Computed values

With rev-vdW-DF2, we obtain for atomic hydrogen on the aluminum/iridium-terminated IrAl(110) surface precovered with chlorine at 8.8 atoms/nm² (in-plane cell area 1.02 nm²) (remark: the surface itself rearranges) a shortest bond from adsorbate H to surface Ir of 1.63 Å.
With rev-vdW-DF2, we obtain for H atom adsorbed on Ir(211) at an O precoverage of 5.5 nm⁻² (in-plane cell area 1.09 nm²) a shortest bond from adsorbate H to surface Ir of 1.77 Å.